Computed values

A neutral Au vacancy (10-fold site) in Ca3Au8Sn3 (P-1) (28-atom cell, from the pure elements) was studied in HSE (remark: doubtful: it includes the strain energy of another functional's geometry), where its formation enthalpy equals 0.6 eV.